clean (010) face of orthorhombic NiSi (Pnma, shortest axis b), C atom (bonded to 2 C and O, and to Si of the surface) of intact adsorbed acetylacetone (enol), at a coverage of 0.89/nm² by r2SCAN ΔSCF on r2SCAN+rVV10 geometries (remark: its lab check passed, but had no case like this; the thin slab distorts; the surface is metastable, as it has a lower form) => binding energy of the C 1s photoemission line (zero at the Fermi level, calibrated using one measured line) 286.10 eV